Calculated properties

Q: What does PBEsol on HSE06 geometries give for a pair made of a Be atom occupying a Si lattice site and a N atom occupying a C lattice site in 4H-SiC (4H polytype, charge 0, spin 1/2, on the hexagonal site of C and the hexagonal site of Si, about Cs symmetry, nucleus: Si with 4 C at 1.86 to 1.91 Å, 1.86 Å from the atom with the most spin, mean of 2 alike) (remark: the isotropic part lacks core polarization)?
A: The isotropic part of the ²⁹Si hyperfine tensor is 14.9 MHz and the ²⁹Si anisotropic hyperfine parameter b (with A∥ = a + 2b) is -1.01 MHz.